Calculated properties

Compound	Functional	Remark	Result
CH₂C(O)CHC(CH)O/Ir(100) adsorption system	r2SCAN+rVV10//rev-vdW-DF2	the same calculation in rev-vdW-DF2 missed its lab check	formation energy (against CH4(g), H2O(g) and H2(g)) 4.73 eV
atomic Si adsorbed on Rh(100)	r2SCAN+rVV10//rev-vdW-DF2	the same calculation in rev-vdW-DF2 missed its lab check	formation energy (against SiH4(g) and H2(g)) -2.42 eV